* SiO2 (101) [P41212]/TiAl (101) [P4/mmm]: r2SCAN+rVV10 (remark: this method missed its lab check) static dielectric constant κ of the film's parent bulk crystal perpendicular to the interface 4.01, bulk-crystal electronic permittivity of the film material in the film's out-of-plane direction 2.25
* I-42m Zr3GeO8(001) on Im-3m Ta(100): r2SCAN+rVV10 (remark: this method missed its lab check) static dielectric constant κ of the film's parent bulk crystal perpendicular to the interface 15.7, bulk-crystal electronic permittivity of the film material in the film's out-of-plane direction 4.56
* LaAlO3 (110) [Pm-3m]/TiAl (110) [P4/mmm]: r2SCAN+rVV10 (remark: this method missed its lab check) static dielectric constant κ of the film's parent bulk crystal perpendicular to the interface 29.5, bulk-crystal electronic permittivity of the film material in the film's out-of-plane direction 4.48
* Lu2O3 (110) [Ia-3]/FeCo (110) [Pm-3m]: r2SCAN+rVV10 (remark: this method missed its lab check) static dielectric constant κ of the film's parent bulk crystal perpendicular to the interface 11.8, bulk-crystal electronic permittivity of the film material in the film's out-of-plane direction 3.94
* Nb2O5 (100) [C2/c]/ML MoS2: r2SCAN+rVV10 (remark: this method missed its lab check) static dielectric constant κ of the film's parent bulk crystal perpendicular to the interface 39.3, bulk-crystal electronic permittivity of the film material in the film's out-of-plane direction 5.78
* Fm-3m SrF2(110) on Im-3m Ta(110): r2SCAN+rVV10 (remark: this method missed its lab check) static dielectric constant κ of the film's parent bulk crystal perpendicular to the interface 6.49, bulk-crystal electronic permittivity of the film material in the film's out-of-plane direction 2.18
* ZrO2 (111) [Fm-3m]/ML ZrS2: r2SCAN+rVV10 (remark: this method missed its lab check) static dielectric constant κ of the film's parent bulk crystal perpendicular to the interface 37.8, bulk-crystal electronic permittivity of the film material in the film's out-of-plane direction 5.33
* YAlO3 (001) [Pnma]/Ir (110) [Fm-3m]: r2SCAN+rVV10 (remark: this method missed its lab check) static dielectric constant κ of the film's parent bulk crystal perpendicular to the interface 17.1, bulk-crystal electronic permittivity of the film material in the film's out-of-plane direction 3.94